DFT results

PBEsol gives BaSrZrPbO<sub>6</sub> in F-43m (remark: doubtful: the cell and its end members may not have kept one structure) a ΔE<sub>mix</sub> vs. Fm-3m Ba<sub>2</sub>ZrPbO<sub>6</sub> and Fm-3m Sr<sub>2</sub>ZrPbO<sub>6</sub> of 2.635 meV per atom.